{"compound": "single Zn adatom on the Mg(0001) surface", "method": "transition-state theory on r²SCAN+rVV10", "remark": "this method missed its lab check on barriers; the prefactor is assumed, and may be tenfold off", "rate constant kex(25 °C) per path for exchange with a surface atom [s⁻¹]": 530, "rate constant kex(100 °C) per path for exchange with a surface atom [s⁻¹]": 43000, "rate constant kex(250 °C) per path for exchange with a surface atom [s⁻¹]": 6.3e+06, "rate constant kex(400 °C) per path for exchange with a surface atom [s⁻¹]": 1e+08}
{"compound": "reaction Ni(Me-amd)2* → Ni(CH3NC(CH3)NCH2)(Me-amd)* + H* on Ni/Si-terminated NiSi(111) precovered with 2.6 H per nm²", "system": "1.54 nm² cell, Me-amd: N,N'-dimethylacetamidinate", "method": "harmonic transition-state theory on rev-vdW-DF2", "remark": "this method missed its lab check on clean surfaces' barriers; may be too fast, as any rise to the separated fragments isn't counted", "base-10 logarithm of the forward reaction rate constant in s⁻¹ at 200 °C": 3.4, "base-10 logarithm of the forward reaction rate constant in s⁻¹ at 300 °C": 5.1, "base-10 logarithm of the forward reaction rate constant in s⁻¹ at 400 °C": 6.3, "log10 of the probability of reaction per impinging gas molecule at 300 °C, provided the layer does not block it": 0.0}
{"compound": "bixbyite indium sesquioxide", "system": "Ir on the In site, S6-symmetry In site, charge +1, N↑ − N↓ = 1, free carriers not scattering phonons, 1e20 cm⁻³ defects", "method": "r²SCAN + T-matrix and Boltzmann transport", "remark": "this method missed its lab check on dopants that give free carriers; the defect's scattering is probably a little low; leaves out scattering by the defect's spin or reorientation", "mean inverse phonon lifetime at 0.5 THz from defect-induced force-constant changes alone [ns⁻¹]": 0.011, "mean inverse phonon lifetime at 1 THz from defect-induced force-constant changes alone [ns⁻¹]": 0.16, "mean inverse phonon lifetime at 1.5 THz from defect-induced force-constant changes alone [ns⁻¹]": 0.78, "mean inverse phonon lifetime at 2 THz from defect-induced force-constant changes alone [ns⁻¹]": 2.6, "mean inverse phonon lifetime at 3 THz from defect-induced force-constant changes alone [ns⁻¹]": 20, "mean inverse phonon lifetime at 4 THz from defect-induced force-constant changes alone [ns⁻¹]": 34}
{"compound": "amorphous ZrO2/amorphous Al2O3 heterostructure", "system": "Zr atom (bonded to 6 O at 2.03 to 2.31 Å; 2.5 Å from the defect's centre; 4.1 Å into the amorphous ZrO2 from the interface) at an O vacancy (charge +1; spin moment 1 μB; 5.6 Å into the amorphous ZrO2 from the interface) in a stack", "method": "PBEsol ΔSCF on HSE06 geometries", "remark": "atoms' shifts narrowly missed their lab check; one small model of the interface; includes a wider rearrangement of the stack", "initial-state (IS) core-level shift ΔEIS of Zr 3d, with the mean binding energy inside the defect-free amorphous ZrO2 taken as zero [eV]": 0.09, "Zr 3d final-state shift, referenced to the mean peak position in the interior of the pristine amorphous ZrO2 [eV]": -0.66}
{"compound": "rock-salt lead monoselenide", "system": "Na on the Pb site", "method": "DD-RSH-CAM + a hydrogenic model with r²SCAN's band mass", "remark": "spin-orbit coupling matters here, and is left out; this method missed its lab check", "transition level ε(-1/0) measured from the VBM [eV]": 0.00, "transition level ε(-1/0) measured down from the CBM [eV]": 0.54}
{"compound": "a Ge vacancy near the interface of SiO2 on Si0.5Ge0.5(001) strained to Si", "system": "3.3 Å into the Si0.5Ge0.5 from interface 2, at a site bonded to 2 Ge + 2 Si", "method": "HSE06", "remark": "one site in one model; one charge is only metastable; not converged with the cell's size; this method missed its lab check", "thermodynamic charge-state transition energy (+1/0) from the valence band top of Si0.5Ge0.5 [eV]": -0.14, "(+1/0) charge transition level below the CBM of Si0.5Ge0.5 [eV]": 0.87, "(+1/0) charge transition level above the VBM of amorphous SiO2 [eV]": 4.55, "E_CBM(a-SiO2) − ε(+1/0) [eV]": 2.92}
{"compound": "Cl/Si0.5Ge0.5(100)-(2×1) with two Cl per dimer, one on each atom", "system": "C atom (in C2H6, which has no bond to the surface; bonded to 3 H and C; one of 2 alike) of reacted InMe3 (split into CH3ClIn (with Cl from the slab, on Si) and C2H6 (with no bond to the surface)), adsorbed at an areal density of 0.82/nm²", "method": "PBEsol ΔSCF on r²SCAN+rVV10 geometries", "remark": "its lab check passed, but had no case like this; one random arrangement of the alloy; other products may be lower", "EB(C 1s) (adsorbate-free surface E_vac = 0, calibrated to one experimental line) [eV]": 289.67}
{"compound": "ferroelectric orthorhombic hafnium dioxide", "system": "complex formed by H in an interstitial position and Y on the Hf site, charge +1, spin 1/2, about C1 symmetry, nucleus: H with 1 O at 0.97 Å, 2 Hf at 2.42 Å and 1 Y at 2.75 Å, part of the defect, 2.98 Å from the atom with the most spin", "method": "PBEsol on HSE06 geometries", "remark": "the electron may be partly the host's own", "¹H Fermi contact coupling [MHz]": -0.15, "¹H anisotropic hyperfine constant b (A∥ = a + 2b) [MHz]": 1.86, "Voronoi spin population of the atom [electrons]": -0.001}
{"compound": "Ni substituting for Ru at the coincidence interface of RuAl(110) with Ti-terminated TiN(111)", "system": "substituting for Ru 3.3 Å from the interface plane, one solute atom per 1.64 nm², matched at 13:21 surface cells, rotated by 11.3°, TiN strained by 1.7% and -1.2%", "method": "r2SCAN", "remark": "not checked against measurements; an idealized interface, with no sites tried inside the TiN", "ΔE_seg from a substitutional site in bulk RuAl (negative = attractive) [eV]": 0.02}
{"compound": "reaction MoH2Cp2* → MoHCp2* + H* on Mo/Si-terminated tetragonal MoSi2(110)", "method": "harmonic transition-state theory on rev-vdW-DF2", "remark": "this method missed its lab check on barriers", "base-10 logarithm of the forward reaction rate constant in s⁻¹ at 200 °C": 9.6, "base-10 logarithm of the forward reaction rate constant in s⁻¹ at 300 °C": 10.3, "base-10 logarithm of the forward reaction rate constant in s⁻¹ at 400 °C": 10.7, "base-10 logarithm of the per-site reverse rate constant in s⁻¹ at 300 °C and unit coverages": 12.5, "log₁₀ of the surface reaction probability per collision from the gas phase at 300 °C": 0.0}
{"compound": "near-interfacial oxygen vacancy in the SiO2/Si(111) system", "system": "site in the amorphous SiO2 film, 4.5 Å off interface 1, CN = 2 (Si)", "method": "HISS", "remark": "one site in one model; the same calculation in HSE06 missed its lab check", "effective electron correlation energy, U_eff, of the defect in charge state +1 [eV]": -1.18}
{"compound": "OH-terminated β-Ga2O3(010) with 5.8 terminal and 5.8 bridging hydroxyls per nm²", "system": "C atom (in C11H25HfN3; bonded to 3 H and N; C-N 1.45 Å; one of 5 alike) of reacted HfCp(NMe2)3 (turned into C11H25HfN3 (with H2 from the slab, on O)), adsorbed at an areal density of 0.73/nm²", "method": "r²SCAN on r²SCAN+rVV10 geometries", "remark": "other products may be lower", "initial-state Bader charge of C (no core hole) [e]": 0.31, "Bader charge on C in the core-hole state, including the charge of the hole [e]": -0.78, "screening electrons gained by the adsorbate with the core hole (Bader count, which overstates charge transfer)": 0.12, "spread of the C 1s initial-state shifts across like atoms (highest minus lowest) [eV]": 0.33}